Computed values

Calculations on AlN in #194 with r2SCAN (remark: doubtful: it includes the strain energy of another functional's geometry) yield an energy relative to the rocksalt structure of 178.1 meV/atom.